Simulation summary

Compound & Symmetry & Theory & Result \\
\hline
CePaRb$_2$Te$_4$ & #10 & r2SCAN+rVV10 & nearest neighbours (Pa–Te) 3.16 Å; nearest neighbours (Ce–Te) 3.21 Å; nearest neighbours (Rb–Te) 3.61 Å \\
RbPN2 & C2/c & r2SCAN + SOC & valence spin splitting 0.00 meV; valence spin splitting coefficient α 0.00 eV Å; conduction spin splitting 0.00 meV; conduction spin splitting coefficient α 0.00 eV Å \\
La$_2$RhSi & #160 & r2SCAN+rVV10 & energy of formation -0.75 eV per atom \\
Ca$_4$MgRh & #15 & r²SCAN & resistivity times mean free path along worst axis 25.9 ×10⁻¹⁶ Ω m² \\
La$_2$NiPdZn$_4$ & #38 & r²SCAN & mean Bader basin volume (La) 22.4 Å³; mean Bader basin volume (Ni) 16.4 Å³; mean Bader basin volume (Pd) 21.0 Å³; mean Bader basin volume (Zn) 18.0 Å³ \\
AlTm & #57 & r²SCAN & states at the Fermi level 0.63 per eV per atom \\
AuBa$_3$Pd & #38 & r²SCAN & nearest neighbours (Ba–Pd) 3.09 Å; nearest neighbours (Ba–Au) 3.29 Å \\
HfMnMo & #74 & r²SCAN & shear modulus 73.1 GPa; Young's modulus 191 GPa; Poisson ratio 0.31; density 11.1 g/cm³; hydrostatic bulk modulus 162 GPa; universal anisotropy index 0.24 \\
ordered W$_{0.5}$Mo$_{0.5}$B & #119 & r²SCAN & elastic constant (C11) 590 GPa; elastic constant (C12) 221 GPa; elastic constant (C13) 217 GPa; elastic constant (C33) 589 GPa; elastic constant (C44) 234 GPa; elastic constant (C66) 264 GPa \\
Na3Y2PuS6 & C2/m & r2SCAN shifted to the HSE06 gap & calculated onset above band gap 0.51 eV; onset of direct absorption at 10 per μm 4.29 eV; direct absorption at 589 nm 0.00 per μm; efficiency of an ideal solar cell 0.5 μm thick by direct absorption 3.8 % \\
Hf$_2$N$_6$Sc$_3$Zr & #12 & r²SCAN & daylight through a 10 nm film 90 %; width of hyperbolic range 0.00 eV; mean interband ε2 from 800 to 2500 nm 2.3 \\
LaRuGa2 & P21/m & r²SCAN & absorption of a small sphere in water (400 to 700 nm) 13 μm²/μm³; absorption of a small sphere in water (700 to 1350 nm) 4.5 μm²/μm³ \\